| crystal | system | theory | remark | C 1s core-level shift relative to C bonded to 3 H and one Si in gas-phase SiMe3(NMe2) [eV] |
|---|---|---|---|---|
| α-cristobalite SiO2(101) with 4.9 single silanols per nm² | C atom (in C3H11HfO3Si; bonded to 3 H and Si; one of 3 alike) of the adsorbed product of the step Hf-O-H* + SiMe3(NMe2) → Hf-O-SiMe3* + HNMe2 (earlier: HfCl4 binds at O-H and loses Cl as HCl, then H2O replaces the grafted group's Cl with OH, releasing HCl (three times)), coverage 0.61 per nm² | PBEsol ΔSCF on r2SCAN+rVV10 geometries | not checked against measurements; the product may have lower forms | -0.05 |